Simulation summary

* an O vacancy with added 2 F near the interface of amorphous SiO2 on β-Ga2O3(-201), 1.0 Å into the β-Ga2O3 from interface 1: r2SCAN (remark: one site in one model; not checked against measurements) binding energy (positive if bound) relative to 2 separate atoms of interstitial F 6.3 Å into the β-Ga2O3 (Fermi level at the VBM of β-Ga2O3) 5.73 eV, binding energy (positive if bound) relative to 2 separate atoms of interstitial F 6.3 Å into the β-Ga2O3 (Fermi level at mid-gap of β-Ga2O3) 5.73 eV, binding energy (positive if bound) relative to 2 separate atoms of interstitial F 6.3 Å into the β-Ga2O3 (Fermi level at the CBM of β-Ga2O3) 2.77 eV